Li4 Sb1 Se8 Y3 (space group #166) | r2SCAN | NN Li–Se separation 2.84 angstrom | NN Sb–Se separation 2.86 angstrom | NN Y–Se separation 2.86 angstrom
Cd1 Na2 O6 Pt2 (space group #12) | r2SCAN | NN Pt–O separation 2.04 angstrom | NN Cd–O separation 2.22 angstrom | NN Na–O separation 2.35 angstrom
La4 P1 Se2 Si1 (space group #10) | r²SCAN+rVV10 | NN La–P separation 3.00 angstrom | NN La–Si separation 3.01 angstrom | NN La–Se separation 3.11 angstrom
CeMg2TiN4 (space group Pmn21) | r2SCAN | NN Ti–N separation 1.93 angstrom | NN Mg–N separation 2.08 angstrom | NN Ce–N separation 2.22 angstrom
Ca6Au5P (space group Cmmm) | r2SCAN | NN Ca–Au separation 3.04 angstrom | NN Ca–P separation 3.06 angstrom
Cd2 Cs3 F9 K1 (space group #164) | r2SCAN | NN Cd–F separation 2.14 angstrom | NN K–F separation 2.51 angstrom | NN Cs–F separation 3.16 angstrom
B1 Ga2 La1 Ru2 (space group #123) | r2SCAN | NN Ru–B separation 2.10 angstrom | NN Ru–Ga separation 2.57 angstrom | NN La–B separation 2.81 angstrom
YbNi4B (space group P6/mmm) | r2SCAN | NN Ni–B separation 2.01 angstrom | d_NN(Ni–Ni) 2.45 angstrom | NN Yb–Ni separation 2.85 angstrom
Cl6 Na1 Tl1 Zr1 (space group #163) | r²SCAN+rVV10 | NN Zr–Cl separation 2.48 angstrom | NN Na–Cl separation 2.76 angstrom | NN Tl–Cl separation 3.14 angstrom
C14H19NO4S (space group P21) | r²SCAN+rVV10 | NN C–S separation 1.82 angstrom
As1 Bi1 Ga1 Sr2 (space group #11) | r²SCAN+rVV10 | NN Ga–As separation 2.38 angstrom | NN Ga–Bi separation 2.78 angstrom | NN Sr–As separation 3.00 angstrom
Al11 Cu1 La1 (space group #12) | r2SCAN | NN Cu–Al separation 2.57 angstrom | d_NN(Al–Al) 2.62 angstrom | NN La–Al separation 3.29 angstrom
Ga1 Mg2 Zn3 (space group #8) | r2SCAN | d_NN(Zn–Zn) 2.48 angstrom | NN Zn–Ga separation 2.49 angstrom | NN Mg–Zn separation 2.88 angstrom | NN Mg–Ga separation 2.89 angstrom
Sc(OH)2Cl (space group P21/m) | r²SCAN+rVV10 | NN O–H separation 0.97 angstrom | NN Sc–O separation 2.16 angstrom | NN H–Cl separation 2.44 angstrom
body-centered tetragonal lithium boron nitride | r2SCAN | NN B–N separation 1.34 angstrom | NN Li–N separation 1.97 angstrom
Ge1 S3 Se2 Y6 (space group #12) | r2SCAN | NN Y–S separation 2.77 angstrom | NN Y–Ge separation 2.81 angstrom | NN Y–Se separation 2.91 angstrom